With MACE-MPA-0+D3(BJ) (machine-learned potential), we obtain for a sheet of GaS in R-3m (3 layers) a cleavage energy of 0.31 J m⁻².
With MACE-MPA-0+D3(BJ) (machine-learned potential), we obtain for an ultrathin sheet of monoclinic ZrHfS$_4$ in #10 (1-layer) a cleavage energy of 0.42 J m⁻².
Calculations on an ultrathin sheet of trigonal BeCl$_2$ in #164 (4 monolayers) with PBEsol+D3(BJ) yield a cleavage energy of 0.31 J m⁻².
With PBE+D3(BJ), we obtain for an ultrathin sheet of trigonal HfTe$_2$ in #164 (1-layer) a cleavage energy of 0.51 J m⁻².
Calculations on an ultrathin sheet of monoclinic Ga$_2$In$_2$SSe$_3$ in #8 (2 monolayers) with PBE+D3 yield a cleavage energy of 0.31 J m⁻².
With PET-OMat-S+D3(BJ) (machine-learned potential), we obtain for an ultrathin sheet of rhombohedral BiSbTe$_3$ in #160 (3 monolayers) a cleavage energy of 0.40 J m⁻².
With PBE+D3(BJ), we obtain for a sheet of Janus PtSSe in P3m1 (3 layers) a cleavage energy of 0.76 J m⁻².
Calculations on a free-standing 2D crystal of GeBiSbTe4 in C2/m (2L) with rev-vdW-DF2 (remark: doubtful) yield a cleavage energy of 0.30 J m⁻².
With SevenNet-0+D3(BJ) (machine-learned potential), we obtain for a sheet of Bi2Sb2Se3Te3 in Cm (2 layers) a cleavage energy of 0.46 J m⁻².
Calculations on an ultrathin sheet of orthorhombic WTe$_2$ (2 monolayers) with PBE+D3(BJ) yield a cleavage energy of 0.59 J m⁻².
With MACE-MPA-0+D3(BJ) (machine-learned potential), we obtain for an ultrathin sheet of rhombohedral GaTlSeTe in #160 (3 monolayers) a cleavage energy of 0.39 J m⁻².
Calculations on an ultrathin sheet of trigonal SnSTe in #156 (3 monolayers) with r2SCAN+D3(BJ) yield a cleavage energy of 0.33 J m⁻².